Computed values

harmonic transition-state theory on optB88-vdW//rev-vdW-DF2 gives the reaction Al(C2H5)2* + TaF5* → Al(C2H5)2F* + TaF4* on Al-terminated Al3Ta(110) (remark: the same calculation in rev-vdW-DF2 missed its lab check on barriers) a log10 of the forward rate constant in s⁻¹ (200 °C, per site at unit coverages) of 11.8, a log10 of the forward rate constant in s⁻¹ (300 °C, per site at unit coverages) of 11.8, a log10 of the forward rate constant in s⁻¹ (400 °C, per site at unit coverages) of 11.8 and a log10 of the backward rate constant in s⁻¹ (300 °C, per site at unit coverages) of 5.4.

r2SCAN predicts that polar orthorhombic (Pca21) ZrO2 with Mg on 3.12% of the cation sites and compensating vacancies on 1.56% of the O sites ((001) film at -2% biaxial strain, one quasi-random Zr31MgO63 cell, lowest unconstrained path found for polarization reversal in 32 formula units) (remark: not checked against measurements; the path passes a structure below both polar states) has a switching barrier of 27.0 meV per formula unit.

r2SCAN predicts that an O atom (neighbours Zn at 1.91 Å (which has 4 O), Zn at 1.93 Å (4 O), Zn at 2.00 Å (4 O), In at 2.11 Å (6 O)) in indium zinc oxide (amorphous, 1 In per 3 Zn) (defect-free, melt-quenched sample 3) (remark: not checked against measurements; a learned potential made the glass) has an initial-state O 1s binding-energy shift (relative to its element's mean in the defect-free film) of -0.08 eV.

r2SCAN gives substitutional Sn on an In site with added H near the amorphous HfO2/amorphous In3GaZn2O8 interface (a-In3GaZn2O8 side of interface 1, d = 1.5 Å) (remark: one site in one model; not checked against measurements) a passivation reaction energy (negative if exothermic) exchanging atoms with H2 molecules (Fermi level at mid-gap of amorphous In3GaZn2O8) of -1.29 eV.

a collision-limit estimate on CCSD(T)//PBE0-D3(BJ) predicts that the gas-phase reaction PdCl2(tmeda) → PdCl(tmeda) + Cl (tmeda: tetramethylethylenediamine) (remark: not checked against measurements) has a log10 of an upper bound on the high-pressure rate constant in s⁻¹ (200 °C) of -18.4, a log10 of an upper bound on the high-pressure rate constant in s⁻¹ (300 °C) of -12.1 and a log10 of an upper bound on the high-pressure rate constant in s⁻¹ (400 °C) of -7.6.

r2SCAN+rVV10 predicts that the band of the N-H stretch of hydrogen-bonded NH2 bonded to Al (one mode per cell) at the reacting site after the step N-H* + HfCl4 → N-HfCl3* + HCl on NH2/H-terminated AlN(10-10) (one NH2 on each surface Al, one H on each surface N) (cell covering 0.9 square nanometres) (remark: noisy force constants; the product may have lower forms) has a harmonic wavenumber of 3356 cm-1 and a harmonic wavenumber with D in place of H of 2438 cm-1.

HISS + one-dimensional multiphonon theory with HSE06 coupling predicts that zirconium-site rhenium in monoclinic zirconium oxide (net magnetization 1 μB (q = +2), 2 μB (q = +1)) (remark: the host also self-traps holes; from an extrapolated curve; such values missed their lab check badly, and real capture can be far faster) has a direct multiphonon capture cross-section at 300 K (hole capture at charge +1) of 1.8e-21 cm².

RPBE predicts that copper on Sc sites in the Al3Sc(111) / N-terminated TiN(111) coincidence interface (1 solute per 0.87 nm², 1:4 surface unit cell match, twist angle 0°, TiN strain -3.4% and -3.4%) (remark: not checked against measurements; an idealized interface, with no sites tried inside the TiN) has a segregation energy from a substitutional site in bulk Al3Sc (negative if bound) (most stable site) of -0.38 eV.

CCSD(T)//PBE0-D3(BJ) gives the gas-phase reaction Zr(NMe2)3(OCH2CF3) → Zr(NMe2)3 + OCH2CF3 (remark: not checked against measurements) a bond dissociation enthalpy at 298 K of 508.2 kJ/mol.

rev-vdW-DF2 gives the band of the antisymmetric deformation of CH3 bonded to Si (2 modes per cell) at the reacting site before the step SiH2CH3* → SiH* + CH4(g) (at two bonded surface atoms (Si-SiH2CH3 and Si-H)) on H-terminated Si(110) (apart from the reaction site) (cell covering 1.3 square nanometres) (remark: not checked against measurements) an infrared intensity (per cell, field normal to the surface) of 1.1 km/mol.

r2SCAN gives an O atom (neighbours Ga at 1.88 Å (which has 5 O), Ga at 1.91 Å (5 O), In at 2.02 Å (5 O); 2.51 Å from the defect) at an O vacancy holding one H (charge -1; as H on metal; the missing O was bonded to 2 In and 2 Ga; nearest metals Ga at 1.9 Å, Ga at 2.4 Å, In at 2.5 Å, In at 2.6 Å and In at 2.7 Å) in indium gallium oxide (amorphous, 1 In per 2 Ga) (remark: such values missed their lab check; a learned potential made the glass; metals trap two of the electrons, and in HSE06 such forms are almost never as stable as charge +1) a quadrupole coupling C_Q of ¹⁷O of 5.65 MHz and a field-gradient asymmetry η of 0.07.

ωB97M-V//ωB97X-D3(BJ) predicts that the gas-phase reaction MoO2Br2 + Si(OH)(OSiH3)3 → MoO(OSi(OSiH3)3)(OH)Br2 (second reactant: a molecular model of a lone silanol; surface modeled: silica) (remark: not checked against measurements) has an activation enthalpy at 298 K (from separated reactants, singlet path) of 60.4 kJ/mol.